LAK on r2SCAN geometries predicts that an In atom (bonded to 5 O; 3.55 Å from the defect) at an O vacancy (charge 0; the missing O was bonded to 2 In and 1 Ga; nearest metals Ga at 1.7 Å, In at 1.9 Å, In at 2.7 Å, In at 3.5 Å and In at 3.6 Å) in amorphous InGaZnO4 (remark: such values missed their lab check, which had only other elements; a learned potential made the glass) has a QCC C_Q for In-115 of 132 MHz.

LAK on r2SCAN geometries predicts that an In atom (bonded to 6 O; 3.69 Å from the defect) at an O vacancy holding one H (charge -1; as H on metal; the missing O was bonded to 1 In, 1 Ga and 2 Zn; nearest metals In at 1.8 Å, Zn at 2.0 Å, Zn at 2.3 Å, Ga at 2.7 Å and Ga at 3.5 Å) in amorphous In-Ga-Zn-O (In:Ga:Zn = 2:1:1) (remark: such values missed their lab check, which had only other elements; a learned potential made the glass; it may ionize in a larger cell; metals trap two of the electrons, and in HSE06 such forms are almost never as stable as charge +1) has a QCC C_Q for In-115 of -330 MHz.